Simulation summary

r²SCAN ΔSCF predicts that a Ti atom (bonded to 3 N at 1.99 to 2.09 Å, 2 O at 2.15 Å and 1 F at 2.42 Å; bonded to the added F; in the electrode's outer plane that the polarization points away from) at F on O's site (1.3 Å outside the electrode's outer plane that the polarization points away from) in a stack of orthorhombic Hf0.5Zr0.5O2 slab between the (111) surfaces of two TiN electrodes, with a further 5.6 O atoms per square nanometre (remark: atoms' shifts narrowly missed their lab check; one small model of the interface; the oxide has a head-to-head domain wall) has a Ti 2p core-level shift relative to the same atom in the defect-free structure of -0.22 eV.
TASK on r²SCAN+rVV10 geometries predicts that a shorted capacitor of polar (Pca21) Hf0.5Zr0.5O2 (111) between Al(111) electrodes (6 cation planes thick, ordered alloy, fcc Al strained to fit the film, abrupt single-domain model, polarization counted from cubic fluorite) (remark: not checked against measurements) has an electric field in the film perpendicular to the interfaces (positive in the polarisation direction) of 0.8 MV/cm.